{"formula": "Heusler Co2FeGe", "sg": "Fm-3m", "case": "(210) surface", "xc": "RPBE", "adsorption energy of H by RPBE [eV]": -0.69, "adsorption energy of N by RPBE [eV]": -0.60, "adsorption energy of H less that of N by RPBE [eV]": -0.09}